## Th$_{3}$Sb$_{4}$ (I$\bar{4}$3d)
hybrid DFT (HSE06) results
theoretical largest energy gap near the Fermi level: 0.237 eV
theoretical energy of the lowest unoccupied state relative to the highest occupied state: 0.237 eV

## ordered InP$_{0.5}$Sb$_{0.5}$ (Pm), aluminum on the indium site (site 4 of 6), site fraction 1/12
hybrid DFT (HSE06) results
theoretical largest energy gap near the Fermi level: 0.416 eV
theoretical energy of the lowest unoccupied state relative to the highest occupied state: 0.416 eV

## NbGaF$_{6}$ (P312), molybdenum on the niobium site, site fraction 1/6
hybrid DFT (HSE06) results
remark: doubtful
theoretical largest energy gap near the Fermi level: 1.257 eV

## celestine (SrSO$_{4}$), selenium on the sulfur site, 25% Se doping
r2SCAN+rVV10 results
theoretical largest energy gap near the Fermi level: 5.387 eV
theoretical energy of the lowest unoccupied state relative to the highest occupied state: 5.387 eV

## V$_{2}$Pt$_{3}$S$_{3}$Se$_{7}$, neutral missing selenium atom (site 6 of 7) in a sheet, cell size N$_{atoms}$ = 30
HSEsol results
remark: doubtful: the moment doesn't fit the electron count, so bands are partly filled on this k-mesh
theoretical largest energy gap near the Fermi level: 0.446 eV
theoretical energy of the lowest unoccupied state relative to the highest occupied state: 0.000 eV
total magnetization of the cell: 2.666 μB
largest local magnetic moment (spin contribution): 1.328 μB

## SrCaSb (I4/mmm), silicon on the antimony site, site fraction 1/10
hybrid DFT (HSE06) results
theoretical largest energy gap near the Fermi level: 0.449 eV
theoretical energy of the lowest unoccupied state relative to the highest occupied state: 0.000 eV
total magnetization of the cell: 1 μB
largest local magnetic moment (spin contribution): 0.031 μB

## BaP$_{3}$ (P2$_{1}$/c), strontium on the barium site, site fraction 1/8
hybrid DFT (HSE06) results
theoretical largest energy gap near the Fermi level: 1.995 eV
theoretical energy of the lowest unoccupied state relative to the highest occupied state: 1.995 eV

## In2Al2P3As (Cm), neutral Al vacancy (next to 1 As and 3 P), 32-atom cell
hybrid DFT (HSE06) results
theoretical largest energy gap near the Fermi level: 1.175 eV
theoretical energy of the lowest unoccupied state relative to the highest occupied state: 0.000 eV

## In$_{4}$Ga$_{2}$P$_{5}$As (Pm), neutral missing phosphorus atom (site 5 of 5), cell size N$_{atoms}$ = 24
TASK results
theoretical largest energy gap near the Fermi level: 0.471 eV
theoretical energy of the lowest unoccupied state relative to the highest occupied state: 0.000 eV

## H3GaNF3 (C2), Al substituting for Ga, 1 in 6
GW (G0W0 from HSE06) results
remark: doubtful: the cells may differ in a second way, such as a distortion that only some of them made, so their differences needn't come from the stated change
theoretical largest energy gap near the Fermi level: 10.41 eV
theoretical energy of the lowest unoccupied state relative to the highest occupied state: 10.41 eV

## 2H-BaNiO3 (P63/mmc)
GW (G0W0 from HSE06) results
theoretical largest energy gap near the Fermi level: 3.817 eV
theoretical energy of the lowest unoccupied state relative to the highest occupied state: 3.817 eV

## geikielite (MgTiO3) (R-3), Cu substituting for Ti, 1 in 14
AM05 results
theoretical largest energy gap near the Fermi level: 2.425 eV
theoretical energy of the lowest unoccupied state relative to the highest occupied state: 0.000 eV
experiment: undoped MgTiO3 (R-3): band gap = 3.7 eV (298 K)